Computed values

formula; system; theory; result
4H-silicon carbide; Pd-for-Si substitution, 4H polytype, charge -1, spin 3/2, on the hexagonal site of Si, about C3v symmetry, nucleus: C with 4 Si at 1.87 to 1.90 Å, 4.79 Å from the atom with the most spin, mean of 3 alike; HSE06 hybrid DFT; "A_iso(¹³C) 3.93 MHz; dipolar ¹³C hyperfine coupling constant T (A∥ = a_iso + 2T) 0.67 MHz; integrated spin magnetization in the atom's Voronoi volume 0.017 electrons; s-projected spin magnetization within the atom's PAW sphere 0.002 electrons; p-projected spin magnetization within the atom's PAW sphere 0.009 electrons"
diamond (carbon); substitutional In dopant, charge 0, spin 1/2, about C3v symmetry, nucleus: C with 4 C at 1.52 to 1.55 Å, 2.27 Å from the atom with the most spin, mean of 3 alike; DD-PBE0 on HSE06 geometries; "A_iso(¹³C) 28.0 MHz; dipolar ¹³C hyperfine coupling constant T (A∥ = a_iso + 2T) 5.70 MHz; integrated spin magnetization in the atom's Voronoi volume 0.042 electrons"